DFT results

Crystal	Symmetry	System	Functional	Remark	Result
clean monoclinic HfO2(-111)	-	ordered monolayer of the phosphonic acid C11H26NO3P (R-PO(OH)2 → RPO3H* + H*, R = 11-aminoundecyl, H* on a surface anion), areal density 2.29 nm⁻², 1-molecule supercell	rev-vdW-DF2	this kind of calculation missed its lab check; such tilts were far too large; protons moved, so the layer isn't quite the equation's product	inclination of the molecular tails to the surface normal 66 degrees
Si(100)-(2×1), with one F on each dimer atom	-	etch step (*Ge)2SiF2 + F2(g) → (*Ge)SiF3 + *GeF (F2 breaking the Si-Ge back bond; once the site has reacted with 1 F2; Ge in place of three of the site's Si neighbours), 1.18 nm² cell	rev-vdW-DF2//r2SCAN+rVV10	not checked against measurements	energy of reaction at the most stable site found, referenced to the separated reactants -6.81 eV
AlN	P63mc, #186	Ca_Al at the (11-20) prismatic stacking fault, fault vector 1/2[1-101], defect charge q = -1	DFT-r2SCAN	not checked against measurements	ΔE_seg (site adjacent to the fault plane, nearest position, negative = segregation favored) -0.709 eV
clean C54-TiSi2(001)	-	reaction Ru(tmm)(CO)3 → Ru(tmm)(CO)2* + CO* (Ru(tmm)(CO)3 = tricarbonyl(trimethylenemethane)ruthenium) at a full inhibitor layer of 3-hexyne (bound by hexyne → C6H9* + H*; 2.6 per nm²), 1.57 nm² supercell	r2SCAN+rVV10	not checked against measurements; an unconfirmed saddle; the slab has a lower form	transition-state level, with the zero of energy at the separated reactants 0.99 eV; activation energy E_a referenced to the adsorbed state 1.42 eV; transition-state energy difference between the inhibited and uninhibited surfaces (inhibited − uninhibited, each at its best site) 3.38 eV
the reaction NH* + O* → OH* + N* on Ru(10-15)	-	-	harmonic transition-state theory on r2SCAN+rVV10//rev-vdW-DF2	the same calculation in rev-vdW-DF2 missed its lab check on barriers	log₁₀(k_1/s⁻¹), forward step, per site with θ = 1 for each adsorbed reactant, T = 200 °C 6.4; log₁₀(k_1/s⁻¹), forward step, per site with θ = 1 for each adsorbed reactant, T = 300 °C 7.5; log₁₀(k_1/s⁻¹), forward step, per site with θ = 1 for each adsorbed reactant, T = 400 °C 8.3; log10 k_b (s⁻¹ per site, unit coverages) at 300 °C 7.9
amorphous SiO2 surface with an OH density of 4.1 nm⁻²	-	reaction O-H* + Hf(NMe2)4 → O-Hf(NMe2)3* + HNMe2 (Hf(NMe2)4 = tetrakis(dimethylamido)hafnium) at a full inhibitor layer of pivalic acid (bound by tBuCOOH + OH* → C5H9O2* + H2O; 2.8 per nm²), less one molecule per cell,, 1.45 nm² supercell	rev-vdW-DF2//r2SCAN+rVV10	not checked against measurements; one patch of a glass that a learned potential made; the slab has a lower form	ΔE_rxn (separated reactants → adsorbed products) -1.73 eV; overall energy change of reaction from isolated reactants to isolated products -1.11 eV
Cu2Si2Sr	I4/mmm, #139	(111) surface orientation, [1-10] transport direction, no grain boundaries, purely diffuse surface scattering	r2SCAN + a Boltzmann size-effect model	not checked against measurements; its bulk resistivity comes from a calculation that missed its lab check	electrical resistivity at T = 295 K for a square cross-section interconnect line with 5 nm width 36.0 μΩ cm; electrical resistivity at T = 295 K for a square cross-section interconnect line with 10 nm width 23.8 μΩ cm; electrical resistivity at T = 295 K for a square cross-section interconnect line with 20 nm width 17.6 μΩ cm
reactant complex (RC) of MoO2Br2(g) + cyclo[OSiH2OSiH2](g) → MoO2(OSiH2OSiH2Br)Br(g)	-	singlet; second reactant: a molecular model of a siloxane ring of two Si; surface modeled: silica	ωB97X-D3(BJ)	-	entropy with respect to the infinitely separated reactants (298 K, 1 bar) -161.8 J/(mol K); internuclear distance R(Br–Si) of the additional bond between the two reactant fragments 3.04 angstrom; Br–Si Mayer BO (additional inter-reactant bond) 0.15; Σq_Hirshfeld (atoms of reactant 1) -0.02 e
Σ37 (610)[001] symmetric tilt grain boundary in fcc Ag	-	-	DFT-r2SCAN	not checked against measurements	Griffith work of fracture to the crystal's plain, relaxed surfaces 1.60 J/m2; energy per unit area to cleave the defect-free crystal along the boundary planes 2.13 J/m2
an isolated pair of neutral C and Hf atoms	-	lowest electronic state found, relative to the separate atoms	scalar-relativistic r2SCAN	not checked against measurements; lacks spin-orbit coupling, which matters here	interatomic potential at 0.8 Å 119.5 eV; interatomic potential at 0.9 Å 68.55 eV; interatomic potential at 1 Å 39.15 eV; interatomic potential at 1.1 Å 21.43 eV; interatomic potential at 1.2 Å 10.82 eV; interatomic potential at 1.3 Å 4.291 eV
non-crystalline In-Zn oxide of metal composition In:Zn = 1:1	-	O atom (bonded to 2 In and 2 Zn; 2.72 Å from the defect) at an O vacancy holding two H (charge +2; as one H on metal and a hydroxyl; the missing O was bonded to 2 In and 1 Zn; nearest metals Zn at 1.9 Å, In at 2.0 Å, In at 2.3 Å, In at 3.2 Å and In at 3.4 Å)	DFT-r2SCAN	not checked against measurements; a learned potential made the glass; without the cell's charged background, about 0.2 eV higher per unit of positive charge; with the core hole its sign may differ	O 1s XPS binding energy shift (initial-state approximation) referenced to the mean of all O sites in the defect-free film 0.36 eV; O 1s binding energy shift in the initial-state approximation, relative to the same atom without the defect 0.19 eV
Al3Sc	Pm-3m	Co on Al's site	DFT-PBEsol	it's magnetic in only some functionals	local magnetic moment of the Co defect atom, positive when parallel to the cell's total moment 0.00 Bohr magnetons
Ga in place of one Si atom in the top plane of the Si-terminated PtSi(011) surface	-	axes b < a < c	RPBE on rescaled rev-vdW-DF2 geometries	the same calculation in rev-vdW-DF2 missed its lab check on pure metals	E_subst for Ga replacing Si, with μ(Ga) = E(GaH3, gas) − (3/2)E(H2, gas) and μ(Si) = E(solid Si) per atom -1.49 eV; segregation energy E_seg with respect to the same type of site at a depth of 5.1 Å (negative if this site is favoured) -0.14 eV
In2O3 in the amorphous state	-	O atom (bonded to 3 In at 2.08 to 2.30 Å), quenched structure 3, no defects	DFT-r2SCAN	such values missed their lab check; a learned potential made the glass; the sign means little, as η is near 1	¹⁷O QCC (C_Q) 5.84 MHz; EFG asymmetry parameter η 0.93
In11La5Ni6	Cmmm, #65	r²SCAN geometry, c < a < b setting	HSE06 + Boltzmann transport with a constant relaxation time	the same calculation in r2SCAN missed its lab check on Hall coefficients for a constant mean free path; so anisotropic that a polycrystal's value can lie far from the mean	ordinary low-field Hall coefficient R_H for B ∥ a at 295 K (negative for electrons) -1.08 ×10⁻¹⁰ m³/C; 295 K ordinary Hall coeff. (low field, B along b, − for electrons, + for holes) 16.7 ×10⁻¹⁰ m³/C; ordinary part of the weak-field Hall coefficient at 295 K for H//c (R_H < 0 if electron-like) -12.0 ×10⁻¹⁰ m³/C; ordinary Hall coefficient R_0 in the weak-field limit at 295 K, averaged over directions (negative for electron-like carriers) 1.21 ×10⁻¹⁰ m³/C
gas-phase dissociative electron attachment e⁻ + BMe2(OH2) → BMe2⁻ + H2O	-	-	B2GP-PLYP-D3(BJ)//ωB97X-D3(BJ)	not checked against measurements	E_th (thermochemical, 0 K) 0.19 eV
cubic O3SrTi	Pm-3m, #221	Si interstitial defect (Si_i)	DD-RSH-CAM + a hydrogenic model with r2SCAN's band mass	a lower state may be missing; this method missed its lab check	trap level E_t − E_v (4+/3+) 4.25 eV; trap depth E_c − E_t (4+/3+) 0.02 eV; trap level E_t − E_v (3+/2+) 4.27 eV; trap depth E_c − E_t (3+/2+) 0.00 eV; trap level E_t − E_v (2+/1+) 4.27 eV; trap depth E_c − E_t (2+/1+) 0.00 eV
the reaction Al(acac)I2* → Al(acac)I* + I* on Al/Co-terminated CoAl(110)	-	acac: acetylacetonate	harmonic transition-state theory on rev-vdW-DF2	this method missed its lab check on barriers; the barrier may be far too high, as the path may not begin at the reactant's lowest pose	log10 of the reactive sticking coefficient at 300 °C 0.0
reaction Rh(cod)Cp(g) + 26 HCOOH(g) → Rh(s) + 39 CO(g) + 43/2 H2(g) + 13 H2O(g)	-	cod: 1,5-cyclooctadiene	r2SCAN+rVV10//rev-vdW-DF2	this method missed its lab check, putting depositions too far uphill	reaction energy without zero-point or thermal corrections 45.55 eV; reaction Gibbs energy at 200 °C with all gaseous species at partial pressures of 1 bar 7.25 eV; reaction Gibbs energy at 300 °C with all gaseous species at partial pressures of 1 bar 0.64 eV; reaction Gibbs energy at 400 °C with all gaseous species at partial pressures of 1 bar -5.99 eV
Pd adatom on free-standing monolayer 2H-MoSe2	-	-	DFT-HSE06	such sites, shapes and spins missed their lab check	net magnetic moment from spin at q = +1 1 Bohr magnetons; minimum Pd–Se distance for defect charge +1 2.45 angstrom; vertical distance of Pd above the outermost atomic plane, charge +1 1.64 angstrom; Bader charge of the Pd atom in charge state +1 0.31 e; net magnetic moment from spin at q = 0 0.0 Bohr magnetons; minimum Pd–Se distance for defect charge 0 2.44 angstrom
bilayer WS2 on monolayer MoS2 with the bottom-to-top stacking sequence AbA/CaC/AcA	-	stacking listed bottom to top, anions in uppercase, layers strained to a common in-plane lattice constant	HSE06 on r2SCAN+rVV10 geometries	not checked against measurements	layer-projected weight of the conduction band minimum (CBM) on layer 2 from the bottom 0.00 %; layer-projected weight of the conduction band minimum (CBM) on layer 3 from the bottom 0.00 %
formation of [Ru(C6H4NO2)(H2O)4]²⁺ and 2 H2O from [Ru(H2O)6]³⁺ and C6H4NO2⁻ in aqueous solution	-	ligand, in any protonation state: picolinate	PBE0-D3(BJ)/SMD//B3LYP-D4 with 12 explicit outer waters	the same calculation in ωB97M-V/SMD missed its lab check; the method's mean absolute error on like measurements is 2.2 log units	lg K for complex formation at 25 °C 16.9
a-InGaZnO (In:Ga:Zn = 4:2:3)	-	O atom (bonded to 3 In and 1 Zn; 3.43 Å from the defect) at an O vacancy holding one H (charge +1; as H on metal; the missing O was bonded to 2 In and 1 Zn; nearest metals In at 2.0 Å, Zn at 2.1 Å, In at 2.1 Å, Ga at 3.5 Å and In at 3.5 Å)	HSE06 on r2SCAN geometries	such values missed their lab check; a learned potential made the glass	¹⁷O QCC (C_Q) 2.41 MHz
clean α-Al2O3(0001) surface	-	O atom (in C2F3O2; bonded to C; accepting an H bond from O) of reacted CF3COOH (split into C2F3O2 (on Al) and H (on O)), surface coverage 0.73 nm⁻²	HSE06 ΔSCF on r2SCAN+rVV10 geometries	not checked against measurements; other products may be lower; less sure, as electrons probably drifted into a level that the hole pulls down	O 1s XPS chemical shift referenced to the O atom bonded to C in the free CF3COOH molecule -2.10 eV
a 5-layer stack of BN in Ab Ca Bc Cb Ba stacking	-	sites lettered from the bottom, anions in capitals	r2SCAN+rVV10	not checked against measurements	vacuum-aligned CBM at M (top-side vacuum reference) -1.169 eV; layer-projected weight of the conduction band minimum (CBM) on layer 1 from the bottom 29 %; layer-projected weight of the conduction band minimum (CBM) on layer 2 from the bottom 36 %; layer-projected weight of the conduction band minimum (CBM) on layer 3 from the bottom 25 %; layer-projected weight of the conduction band minimum (CBM) on layer 4 from the bottom 9 %; layer-projected weight of the conduction band minimum (CBM) on layer 5 from the bottom 2 %
gaseous Ga(NMe3)	-	name: (trimethylamine)gallium	ωB97X-D3(BJ)	-	distance between Ga and N 2.354 angstrom
amorphous In-Zn oxide (In:Zn = 1:2)	-	O atom (bonded to 1 In and 3 Zn; 3.15 Å from the defect) at an O vacancy (charge +2; the missing O was bonded to 1 In and 3 Zn; nearest metals In at 2.3 Å, Zn at 2.4 Å, Zn at 2.5 Å, Zn at 2.7 Å and Zn at 3.3 Å)	HSE06 on r2SCAN geometries	such values missed their lab check; a learned potential made the glass	¹⁷O QCC (C_Q) -2.08 MHz
parallel bilayer of MoSi2N4 sliding from AbBcBbA BcCaCcB to AbBcBbA CaAbAaC stacking	-	stacking written from the bottom layer up, anion sites capitalized	optB86b-vdW	not checked against measurements; sensitive to the choice of valence shells	interlayer BE 26.75 meV/Å²; E_barrier for interlayer sliding 11.58 meV per unit cell; energy barrier per unit area for interlayer sliding 1.587 meV/Å²; maximum interlayer shear stress 474 MPa
amorphous WO3, OH coverage 4.1 nm⁻² (native WOx model)	-	reaction O-H* + Ru(tmm)(CO)3 → O-Ru(CO)3(tmm·H)* (Ru(tmm)(CO)3 = tricarbonyl(trimethylenemethane)ruthenium) at a full inhibitor layer of acetic acid (bound by AcOH + OH* → C2H3O2* + H2O; 3.4 per nm²), less one molecule per cell,, 1.46 nm² supercell	HSE06-D3(BJ)//r2SCAN+rVV10	not checked against measurements; from a constrained structure, not a true saddle; one patch of a glass that a learned potential made	transition-state level, with the zero of energy at the separated reactants 0.22 eV; activation energy E_a referenced to the adsorbed state 1.12 eV; transition-state energy difference between the inhibited and uninhibited surfaces (inhibited − uninhibited, each at its best site) 0.04 eV
F on O's site in amorphous In-Ga-Zn oxide (In:Ga:Zn = 3:1:1)	-	at an O site originally bonded to Zn at 1.91 Å, In at 2.02 Å, In at 2.03 Å, Fermi level at the conduction band minimum, against ½F2 and ½O2	HSE06 (relaxed in HSE06)	a learned potential made the glass; not checked against measurements; one site in one model	defect formation energy E^f[X^q] for q = +1 -1.07 eV
SiMe3Cl adsorbed on Si0.5Ge0.5(100)-(2×1), with one Cl on each dimer atom	-	molecularly adsorbed at 0.82 per nm²	rev-vdW-DF2//r2SCAN+rVV10	not checked against measurements; one random arrangement of the alloy	electronic adsorption energy ΔE_ads, exothermic negative -0.28 eV
gaseous Al(MeCp)Me2⁺	-	doublet, cation of: dimethyl(methylcyclopentadienyl)aluminium	ωB97X-D3(BJ)	-	q_Hirshfeld(Al) 0.57 e; Hirshfeld (stockholder) charge of the MeCp moiety 0.60 e; least positive Hirshfeld charge on one methyl ligand -0.09 e; most positive sum of stockholder (Hirshfeld) atomic charges over one methyl ligand -0.08 e; Hirshfeld spin density on Al 0.03; net spin on the CH₃C₅H₄ ligand in the Hirshfeld scheme 0.85